## K2BaCr2O8 [R-3m]
DFT-HSE06 results
calculated minimum direct energy gap: 4.57 eV
calculated Eg^SOC: 4.39 eV

## monoclinic Rb2BaP2O6 [C2/m, no. 12]
DFT-HSE06 results
calculated minimum direct energy gap: 6.40 eV
calculated Eg^SOC: 6.00 eV

## monoclinic YBiO4 [C2/c, no. 15]
DFT-HSE06 results
calculated minimum direct energy gap: 2.33 eV
calculated Eg^SOC: 2.28 eV
calculated lowest direct energy gap with spin–orbit effects: 2.37 eV

## tetragonal EuBi(PO4)2 [I-4m2, no. 119]
DFT-HSE06 results
calculated minimum direct energy gap: 2.84 eV

## hexagonal Pm(OH)3 [P63/m, no. 176]
DFT-HSE06 results
remark: 4f levels left out
calculated minimum direct energy gap: 5.43 eV

## MgSb2S4 [C2/m]
GW (G₀W₀@r2SCAN) results
calculated minimum direct energy gap: 2.76 eV
Z factor at the valence band edge: 0.76
Z(CBM): 0.80
calculated Eg^SOC: 2.18 eV
calculated lowest direct energy gap with spin–orbit effects: 2.73 eV

## monoclinic K2ErTmTe4 [P2/m, no. 10]
r2SCAN+rVV10 results
remark: 4f levels left out
calculated minimum direct energy gap: 1.59 eV
calculated Eg^SOC: 1.28 eV
calculated lowest direct energy gap with spin–orbit effects: 1.28 eV

## hexagonal La(OH)3 [P63/m]
DFT-HSE06 results
calculated minimum direct energy gap: 5.41 eV
calculated Eg^SOC: 5.41 eV

## monoclinic NaCrF4 [P21/c, no. 14]
DFT-HSE06 results
calculated minimum direct energy gap: 5.08 eV

## monoclinic C13H9N3O5 [P21, no. 4]
DFT-HSE06 results
calculated minimum direct energy gap: 3.06 eV
calculated Eg^SOC: 2.96 eV

## Ba2PdS3 [Immm]
DFT-HSE06 results
calculated minimum direct energy gap: 0.66 eV
calculated Eg^SOC: 0.41 eV
calculated lowest direct energy gap with spin–orbit effects: 0.66 eV

## NaGaF4 [Pbcn]
DFT-HSE06 results
calculated minimum direct energy gap: 7.88 eV
calculated Eg^SOC: 7.87 eV

## monoclinic ZrTiRh2Sb2 [Pm, no. 6]
DFT-HSE06 results
calculated minimum direct energy gap: 1.49 eV
calculated Eg^SOC: 1.45 eV
calculated lowest direct energy gap with spin–orbit effects: 1.45 eV

## BaC2S2O6F6 [C2/c]
DFT-HSE06 results
calculated minimum direct energy gap: 8.53 eV
calculated Eg^SOC: 8.53 eV

## orthorhombic Nb3O7F [Cmmm, no. 65]
DFT-r2SCAN results
calculated minimum direct energy gap: 1.86 eV

## Cd[B(OH)4]2·2H2O [P2/c]
r2SCAN+rVV10 results
calculated minimum direct energy gap: 5.15 eV